Compound & System & Method & Remark & Core-level Al 2p3/2 binding-energy shift (relative to the substrate's own line) [eV] & Initial-state part of the Al 2p3/2 shift (relative to the substrate's own line) [eV] & Final-state (screening) part of the Al 2p3/2 shift (relative to the substrate's own line) [eV] \\
\hline
clean amorphous Al$_2$O$_3$ surface & Al atom (bonded to 2 C and Cl, and to O of the surface) of intact adsorbed AlMe2Cl, coverage 0.90 per nm² & r²SCAN ΔSCF on r²SCAN+rVV10 geometries & its lab check passed, but had no case like this; one small patch, and a learned potential made the glass; at best metastable, as a reacted form is lower & -0.87 & -1.06 & 0.19 \\